## Ca6Pd5Ag, (010) surface slab, approx. thickness: 15 Å, orientation: {110} (parent cubic basis), substitution: Sr for outermost Ca
DFT-HSE06 results
mean density of states in a window of roughly ±0.2 eV centred on EF: 0.288 states/eV per atom

## SrMg9Y2 [C2/m, No. 12]
DFT-r2SCAN results
mean density of states in a window of roughly ±0.4 eV centred on EF: 0.738 states/eV per atom

## ordered Hf0.5Ti0.5ZrCoSi2 [C222, No. 21]
PBEsol+DMFT results
largest long-lived d-shell local moment in the paramagnetic state: 0.488 Bohr magnetons
maximum short-time (τ = 0) d-shell moment: 1.648 Bohr magnetons
mass enhancement factor: 1.402

## UIr2Ge2 [I4/mmm, No. 139], substitutional Pt impurity at the Ir site (PtIr), 1 out of 10
BEEF-vdW results
remark: not the ground state
mean density of states in a window of roughly ±0.4 eV centred on EF: 1.316 states/eV per atom
electron spin polarization in an energy window around EF: 63.36 %
total magnetization of the cell: 12.87 Bohr magnetons
largest local spin magnetic moment μ_spin: 2.326 Bohr magnetons

## ordered In0.25Ga0.75Se0.875S0.125 [P3m1, No. 156], substitutional Cl impurity at the Se site (ClSe) (site 3 of 7), 1 out of 21
r2SCAN+D3(BJ) results
energy of substitution: 1.02 eV

## Co4B3 [C2/c], neutral B vacancy (10-fold site), 42-atom cell
PBEsol+DMFT results
largest long-lived d-shell local moment in the paramagnetic state: 0.506 Bohr magnetons
maximum short-time (τ = 0) d-shell moment: 1.492 Bohr magnetons

## ZrSiO4 [C2/c, No. 15]
DFT-PBEsol results
remark: doubtful: it relaxed to a cell whose proportions differ from the given one's by over 8%
hole conductivity effective mass (directional harmonic mean): 1.478 m0

## PdNi5PtGe4 [P3m1, No. 156], neutral Ni-site vacancy (VNi) (next to 6 Ge, 4 Ni and 1 Pt), 33-site supercell
DFT-PBEsol results
mean density of states in a window of roughly ±0.4 eV centred on EF: 0.524 states/eV per atom

## Pd3Ag13 [Amm2, No. 38], substitutional Li impurity at the Pd site (LiPd) (next to 11 Ag and 1 Pd), 1 out of 6
DFT-HSE06 results
remark: doubtful: it includes the strain energy of another functional's geometry
energy of substitution: -0.07 eV

## MgRuO4 [P21/c], (001) surface, 5.0 Å film
DFT-HSE06 results
calculated lowest direct band-gap energy E_dir: 1.395 eV

## BaMnAs2O8 [C2/m], (100) surface, 4.0 Å film
HISS results
remark: not the ground state
net spin moment: 0.08 μB per atom

## Nb5V [C2/m], Ta substituting for Nb (site 3 of 3), 1 in 20
DFT-PBEsol results
unit cell dimension a: 4.592 Å
b: 13.60 Å
lattice constant c: 3.231 Å
average distance from the dopant site to its 14 nearest neighbors: 2.990 Å
volume change per atom: 0.075 %

## GaPtAg6 [P4/mmm, No. 123]
DFT-r2SCAN results
density: 11.28 g/cm³
mean distance to the closest neighbouring atom: 2.858 Å
average distance between Pt and its 12 nearest neighbours: 2.874 Å
average distance between Ga and its 12 nearest neighbours: 2.874 Å

## CaPt3P [Pm, No. 6], neutral Ca-site vacancy (VCa), 30-site supercell
vdW-DF3-opt1 results
mean density of states in a window of roughly ±0.4 eV centred on EF: 0.413 states/eV per atom

## Al21SiP11As9 [P3, No. 143]
DFT-r2SCAN results
unit cell dimension a: 10.44 Å
lattice constant c: 9.631 Å

## CuAuAg7 [P312, No. 149]
MS-B86bl results
cell volume per atom: 16.6 Å³/atom

## (1 1 0) TaCoCuAl surface [F-43m, No. 216], 10.5-Å-thick slab
DFT-PBEsol results
surface energy γ: 2.34 J m-2

## RbCu4Se3 [P4/mmm], Cd substituting for Cu, 1 in 16
DFT-r2SCAN results
energy of substitution: -0.42 eV

## CdPbAsP [Cc], (010) surface, 4.3 Å film
DFT-r2SCAN results
valence band maximum below the vacuum level: 5.37 eV

## UNiGa5 [P4/mmm, No. 123], neutral Ni antisite on the Ga site (NiGa) (12-fold site), 28-site supercell
DFT-PBEsol results
remark: not the ground state; doubtful
total magnetization of the cell: 3.874 Bohr magnetons

## BaZn2InSn, (100) surface slab, around 9 Å in thickness, indices relative to the ordered structure's axes, outermost In exchanged for Ga
DFT-HSE06 results
calculated band gap Eg: 0.00 eV

## (11-20) ordered Mg0.5Cd0.25Hg0.25Te surface [P3m1, No. 156], 9.2-Å-thick slab
DFT-r2SCAN results
conduction band minimum below the vacuum level: 3.70 eV

## NbW6Mo5 [Immm, No. 71], neutral H at an interstitial site (H_{i}), relative to the pure elements, supercell of 24 atoms
PET-OMat-S (machine-learned potential) results
defect formation energy: 0.48 eV

## Bi2SbGaTe6 [Pm, No. 6], two-dimensional (2D) nanosheet, 1 monolayer
r2SCAN+rVV10 results
conduction band minimum below the vacuum level: 4.92 eV